DFT results

compound, space group, method, result
Ga₂Cu₃Ba, "C2/m, monoclinic", r²SCAN, plasma frequency 3.94 eV; root-mean-square Fermi velocity 4.94 ×10⁵ m/s; product of resistivity and mean free path 17.4 ×10⁻¹⁶ Ω m²; lowest Drude plasma frequency 2.39 eV; Drude plasma energy (maximum over directions) 4.63 eV; resistivity scaling figure of merit ρλ for the best axis 13.3 ×10⁻¹⁶ Ω m²
PtCs₂As, "Amm2, orthorhombic", r2SCAN+rVV10, Fermi-level DOS including spin-orbit effects 0.38 per eV per atom
NpRb₃F₇, "Cm, monoclinic", r²SCAN, volume per atom 21 Å3/atom
HgLi₂Br₄, "I4̄, tetragonal", r2SCAN+rVV10, NN Li–Br separation 2.51 angstrom; NN Hg–Br separation 2.65 angstrom
CsTl2Br2Cl, I4/mmm, r2SCAN shifted to the HSE06 gap + spin-orbit coupling, ordinary refractive index at 589 nm 2.13; index of refraction along c at a wavelength of 589 nm 2.05
Ga₂Ni₄Mg₃, "C2/m, monoclinic", r²SCAN, modulus of elasticity in shear 37.0 GPa; modulus of elasticity 96.9 GPa; Poisson coefficient 0.31; volumetric mass density 5.49 g/cc; bulk modulus (K) 78.3 GPa; universal elastic anisotropy (AU) 1.0
ZrLaTe₃, "C2/m, monoclinic", HSE, calculated band-gap energy 0.0 eV
BaGa2GeS6, C2/c, r2SCAN+rVV10, conduction-band density-of-states effective mass 0.97 m0; effective DOS Nc (T = 300 K) 2.4e+19 cm⁻³; gap to the next-higher conduction band 0.28 eV; hole effective mass 1.2 m0; hole DOS mass mdh 1.4 m0; effective valence band density of states (300 K) 3.9e+19 cm⁻³